At the HSE06 level, N on O's site near the interface of amorphous Al2O3 on amorphous InGa3Zn2O8 (1.1 Å into the amorphous InGa3Zn2O8 from interface 1, at a site bonded to 2 Ga + 1 In) (remark: one site in one model; includes a wider rearrangement of the stack; not converged with the cell's size; an unsure charge correction; its depth differs with its charge; this method missed its lab check; includes rebonding) shows an optical (vertical) transition level ε_opt(+5→+4) with respect to the valence band maximum of amorphous InGa3Zn2O8 of 3.22 eV, a Franck-Condon shift in the final state of the +5 → +4 charge transition of 1.87 eV and a configuration coordinate displacement ΔQ for the +5/+4 transition of 6.7 amu^½ Å.
At the HSE06 level, interstitial O near the interface of amorphous HfO2 on amorphous InGa3Zn2O8 (1.1 Å into the amorphous InGa3Zn2O8 from interface 1, bonded to 1 Hf + 1 O at charge +2, bonded to 1 Ga + 1 Hf + 1 In at charge -2) (remark: one site in one model; a metastable level; includes a wider rearrangement of the stack; not converged with the cell's size; this method missed its lab check; includes rebonding) shows an optical (vertical) transition level ε_opt(-1→-2) with respect to the valence band maximum of amorphous InGa3Zn2O8 of 3.78 eV, a Franck-Condon shift in the final state of the -1 → -2 charge transition of 2.62 eV and a configuration coordinate displacement ΔQ for the -1/-2 transition of 21.5 amu^½ Å.